First-principles data

non-crystalline InGaZnO$_{4}$ formed by cooling at 3 kelvin per picosecond, O atom (bonded to 1 In and 2 Ga; 3.63 Å from the defect) at interstitial H (charge -1; as H on metal; nearest metals Zn at 1.6 Å, Zn at 1.8 Å, Ga at 2.8 Å, Ga at 3.0 Å and In at 3.1 Å) by LAK on r2SCAN geometries (remark: such values missed their lab check; a learned potential made the glass; usually not the lowest form at this charge) → ¹⁷O quadrupolar coupling constant C_Q 5.15 MHz